{"formula": "triclinic AlCu4Ga3Se8 (10-1)", "sg": "No. 1", "case": "Cu2Ga2Se4 termination above Cu2GaAlSe4, from the bulk band edges", "xc": "DFT-HSE06", "CBM depth below vacuum [eV]": 4.1}
{"formula": "triclinic C7H12Li2O11S (1-10)", "sg": "No. 2", "case": "O termination above H, from the bulk band edges", "xc": "DFT-HSE06", "CBM depth below vacuum [eV]": 2.7}
{"formula": "tetragonal Mg2O4Ti (001)", "sg": "No. 91", "case": "a half layer of Mg termination above O, from the bulk band edges", "xc": "DFT-HSE06", "CBM depth below vacuum [eV]": 2.0}
{"formula": "β-BaF6Zr (110)", "case": "2 F termination above F, from the bulk band edges", "xc": "DFT-r2SCAN", "CBM depth below vacuum [eV]": 1.9}
{"formula": "orthorhombic Al3NO3 (110)", "sg": "No. 62", "case": "a half layer of Al termination above Al2O3N and Al, from the bulk band edges", "xc": "DFT-r2SCAN", "CBM depth below vacuum [eV]": 0.6}
{"formula": "orthorhombic Cl3Cs2O3Re (101)", "sg": "No. 62", "case": "2 Cl termination above CsCl, from the bulk band edges", "xc": "DFT-HSE06", "CBM depth below vacuum [eV]": 3.9}
{"formula": "tetragonal ordered Mg0.8Cd0.2S (100)", "sg": "No. 119", "case": "Mg4CdS5 termination above Mg4CdS5, from the bulk band edges", "xc": "DFT-HSE06", "CBM depth below vacuum [eV]": 3.2}
{"formula": "orthorhombic CsN3O4 (010)", "sg": "No. 29", "case": "Cs termination above O, O and N, from the bulk band edges", "xc": "DFT-HSE06", "CBM depth below vacuum [eV]": 2.3}
{"formula": "monoclinic BaO3Te (011)", "sg": "No. 11", "case": "Te termination above O, from the bulk band edges", "xc": "DFT-r2SCAN", "CBM depth below vacuum [eV]": 2.3}
{"formula": "pyrite-type MgTe2", "sg": "Pa-3", "case": "(110) surface, ending in Te over Mg2Te2, from the bulk band edges", "xc": "r2SCAN+rVV10", "CBM depth below vacuum [eV]": 4.0}
{"formula": "rhombohedral Ba4HfO6 (11-20)", "sg": "No. 167", "case": "2 Ba termination above 2 O, from the bulk band edges", "xc": "DFT-HSE06", "CBM depth below vacuum [eV]": -0.3}
{"formula": "monoclinic C10H14N2O8P2Zn2 (10-1)", "sg": "No. 14", "case": "a half layer of H termination above HO (out of HO2), HP, CH, CO2, H, ZnN, C, C, C, C, C, C, ZnN, H, CO2, CH, H, HP, HO2 and 2 H, from the bulk band edges", "xc": "r2SCAN+rVV10", "CBM depth below vacuum [eV]": 3.6}
{"formula": "Ag2CuPS4", "sg": "I-4", "case": "(101) surface, ending in half a plane of Ag over S, from the bulk band edges", "xc": "DFT-HSE06", "CBM depth below vacuum [eV]": 3.5}
{"formula": "monoclinic BiS6Sc3 (10-1)", "sg": "No. 11", "case": "S termination above Sc, from the bulk band edges", "xc": "DFT-HSE06", "CBM depth below vacuum [eV]": 3.9}
{"formula": "tetragonal GeIn4Sb2Te (101)", "sg": "No. 121", "case": "a half layer of Te termination above In, from the bulk band edges", "xc": "r2SCAN+rVV10", "CBM depth below vacuum [eV]": 4.8}
{"formula": "triclinic Ga4O9Sr3 (010)", "sg": "No. 2", "case": "Sr termination above O, from the bulk band edges", "xc": "DFT-HSE06", "CBM depth below vacuum [eV]": 1.1}
{"formula": "rhombohedral Cl18Nb6Tl2V (10-11)", "sg": "No. 148", "case": "Cl termination above V, from the bulk band edges", "xc": "DFT-HSE06", "CBM depth below vacuum [eV]": 4.0}
{"formula": "monoclinic Ag2CO3 (100)", "sg": "No. 11", "case": "2 O termination above 2 Ag, from the bulk band edges", "xc": "DFT-HSE06", "CBM depth below vacuum [eV]": 4.3}
{"formula": "ZnSnP2", "sg": "P-4m2", "case": "(110) surface, ending in half a plane of P over ZnSn, from the bulk band edges", "xc": "DFT-HSE06", "CBM depth below vacuum [eV]": 4.4, "experiment": "ZnSnP2 (chalcopyrite, I-42d): electron affinity = 4.25 eV"}
{"formula": "monoclinic Ca2O5W (100)", "sg": "No. 5", "case": "O termination above Ca, from the bulk band edges", "xc": "DFT-r2SCAN", "CBM depth below vacuum [eV]": 1.8}
{"formula": "orthorhombic Cu2Se2SiTe2Zn (111)", "sg": "No. 42", "case": "a half layer of Zn termination above Te, from the bulk band edges", "xc": "DFT-HSE06", "CBM depth below vacuum [eV]": 3.8}
{"formula": "monoclinic C13H11CdCl2NO5 (001)", "sg": "No. 4", "case": "Cl termination above Cl and Cd, from the bulk band edges", "xc": "DFT-HSE06", "CBM depth below vacuum [eV]": 4.3}
{"formula": "orthorhombic CuLa2S5Sb (100)", "sg": "No. 46", "case": "a half layer of S termination above LaCu, from the bulk band edges", "xc": "DFT-r2SCAN", "CBM depth below vacuum [eV]": 4.3}
{"formula": "spurrite (CCa5O11Si2)", "case": "(100) surface plane, a half layer of Ca termination above O, O, C, 2 O, O, Ca, Si, Ca, 2 O, 2 O, Ca, Si, Ca, O, 2 O, C, O, O, 2 Ca and O, from the bulk band edges", "xc": "DFT-HSE06", "CBM depth below vacuum [eV]": -1.4}